DFT results

- Cs2CaTa2O7 (Imm2): r2SCAN formation energy from the elements -2.92 eV atom⁻¹
- CsCu3CdF12 (P213): r2SCAN formation energy from the elements -1.99 eV atom⁻¹
- La3CuSnS7 (P63): r²SCANh theoretical minimum vertical gap between the valence and conduction bands 2.85 eV, theoretical band gap with SOC 2.83 eV, crystal density 4.83 g cm⁻³, energy relative to competing phases -43 meV atom⁻¹ [measured: density 4.922 g/cm³ (hexagonal, calculated from X-ray cell)]
- RbAuO2 (C2/c): r²SCANh theoretical minimum vertical gap between the valence and conduction bands 3.28 eV, crystal density 5.90 g cm⁻³, energy relative to competing phases 8 meV atom⁻¹ [measured: RbAuO2 (KCuO2 type, Cmcm): density 6.2 g/cm³ (X-ray diffraction)]
- CrVO4-type VPO4: r²SCAN+U formation energy from the elements -2.57 eV atom⁻¹
- half-Heusler LiMgSb: PBE crystal density 3.44 g cm⁻³, energy relative to competing phases -76 meV atom⁻¹, E_coh 2.51 eV atom⁻¹
- RhPd2Pt6 (Immm): PBE crystal density 17.85 g cm⁻³, E_coh 5.16 eV atom⁻¹, DOS at E_F 2.31 per eV per atom
- SrCa2H4Te (P4/mmm), gap: HSE06, wavelength: 589, thickness: 500: r2SCAN theoretical Kane energy E_P of the lowest direct interband transition 0.01 eV
- SbCl4F (I-4): r²SCAN+D4 total magnetic moment per atom 0.00 μB/atom
- MgMn2N2 (C2/m): r²SCAN+rVV10 volume 10.4 Å³ per atom
- NaNH2 (I-4): r2SCAN crystal density 1.33 g cm⁻³, energy relative to competing phases -81 meV atom⁻¹, E_coh 3.05 eV atom⁻¹ [measured: NaNH2 (Fddd): density 1.39 g/cm³ (298 K)]
- VFeNi6 (Fm-3m): r²SCAN+rVV10 theoretical bandgap energy 0.00 eV
- ZrO2 (P4/n): r2SCAN total magnetic moment per atom 0.00 μB/atom
- TaHS2 (P6_3/mmc): r²SCAN+D3 formation energy from the elements -1.01 eV atom⁻¹
- LiCrSiO4 (Imma): r²SCAN+U volume 9.2 Å³ per atom
- La2AlGe2 (Amm2): r2SCAN formation energy from the elements -0.84 eV atom⁻¹